Simulation summary

gaseous TaF5 (name: tantalum pentafluoride) was studied in binary-encounter-Bethe (BEB) theory on G0W0 levels//ωB97X-D3(BJ) (remark: not checked against measurements), where its total electron-impact ionization cross section at 20 eV equals 1.12 Å², its total electron-impact ionization cross section at 30 eV equals 3.98 Å², its total electron-impact ionization cross section at 50 eV equals 7.09 Å², its total electron-impact ionization cross section at 70 eV equals 8.55 Å², its total electron-impact ionization cross section at 100 eV equals 9.31 Å² and its total electron-impact ionization cross section at 200 eV equals 8.70 Å².